Simulation summary

compound	space group	system	method	volume [Å³/atom]
AgPbSi	P6₃/mmc	-	r2SCAN meta-GGA	21.8
GeSiO₄	Cmmm	at 6 GPa	SevenNet-0 (machine-learned potential)	8.7
VNb₂TaO₈	P2/m	-0.5% biaxial strain in the (100) plane	DFT (PBEsol)	11.3
In₄Ga₄P₅As₃	Cm	Cm order with 58% unlike pairs	PET-MAD-S 1.6 (machine-learned potential)	23.9